Simulation summary

the reaction CHC* → CH* + C* on Ru(0001) precovered with 3.9 CO per nm², 1.02 nm² cell by rev-vdW-DF2 (remark: not checked against measurements) → reaction energy (each species adsorbed separately) -0.12 eV
decomposition step of surface-bound cyclic C(CH3)CH2CH2CH2CH2CH2 to cyclic C(CH3)CH2CH2CH2CH2CH plus adsorbed H on Mo(110) by optB88-vdW//rev-vdW-DF2 (remark: not checked against measurements) → reaction energy (each species adsorbed separately) -0.73 eV